DFT results

Calculations on the complex formed by a missing O atom and an Al-for-Hf substitution (V_O–Al_Hf) in HfO2 (space group Pca21) (charge +2, spin 1/2, on the O site with 4 Hf at a mean 2.18 Å, about C1 symmetry, nucleus: Hf with 7 O at 2.04 to 2.50 Å, 2.5 Å from the atom with the most spin) with DD-PBE0 on HSE06 geometries (remark: the electron may be partly the host's own; the isotropic part lacks core polarization) yield an isotropic ¹⁷⁷Hf hyperfine coupling a of -8.16 MHz and an axial ¹⁷⁷Hf hyperfine coupling b (A∥ = a + 2b) of 0.35 MHz.